Computed values

compound & theory & result \\
\hline
Rh3Pt-covered ruthenium (0001) strained by −2% and held at 250 °C under 1000 Pa & VASP (RPBE) & lowest exchange energy with the second layer 0.28 eV; barrier of O + H 1.18 eV; barrier of OH + H 0.78 eV; log10 of the cleaning time in seconds -0.11 \\
Ir3Au-covered ruthenium (0001) strained by −1% and held at 170 °C under 10000 Pa & our DFT code (PBE) & lowest exchange energy with the second layer 0.07 eV; barrier of O + H 1.17 eV; log10 of the cleaning time in seconds -0.50 \\
Ir3Re-covered osmium (0001) strained by +0.5% and held at 25 °C under 100 Pa & VASP (RPBE) & lowest exchange energy with the second layer -0.39 eV; barrier of O + H 1.23 eV; barrier of OH + H 1.08 eV; log10 of the cleaning time in seconds 7.06 \\
Pd/Pt(111) (ε = +2%, T = 200 °C) & VASP (RPBE) & lowest exchange energy with the second layer -0.04 eV; CO adsorption energy -1.55 eV; M-CO stretch of atop CO 450 cm⁻¹; C-O stretch of atop CO 2062 cm⁻¹ \\
Os/Re/Rh(111) at 190 °C and 10000 Pa & our DFT code (PBE) & lowest exchange energy with the second layer 0.40 eV; barrier of O + H 1.69 eV; barrier of OH + H 0.73 eV; log10 of the cleaning time in seconds 4.40 \\
Rh/Ir(111) under −0.3% strain at 110 °C and 100 Pa & RPBE & lowest exchange energy with the second layer 0.08 eV; barrier of O + H 1.24 eV; barrier of OH + H 0.86 eV \\
Pd3Zn on Ru(0001) at 285 °C and +1% strain & our DFT code (PBE) & lowest exchange energy with the second layer 1.54 eV; CO adsorption energy -1.45 eV; M-CO stretch of atop CO 422 cm⁻¹; C-O stretch of atop CO 2052 cm⁻¹ \\
Pt/Ru(0001) at −1% strain, 300 °C, 10000 Pa & our DFT code (PBE) & lowest exchange energy with the second layer 0.52 eV; barrier of O + H 0.66 eV; log10 of the cleaning time in seconds -6.08 \\